{"compound": "GaTaSe4", "space_group": "Cmmm", "method": "PBEsol", "remark": "doubtful: it includes the strain energy of another functional's geometry", "formation energy [eV per atom]": -0.44}
{"compound": "Ba₂BiTaO₆", "space_group": "#123", "system": "at 7.5 GPa", "method": "PBE", "volume [Å³ per atom]": 15.6}
{"compound": "zinc metasilicate (ZnSiO₃)", "space_group": "#72", "system": "initially C2/c", "method": "r2SCAN", "energy relative to the Ibam structure [meV/atom]": 0.000}
{"compound": "Ag₃Cu₄Al₅", "space_group": "#35", "method": "SevenNet-0 (machine-learned potential)", "remark": "without LO-TO splitting", "highest zone-center phonon frequency [cm⁻¹]": 356}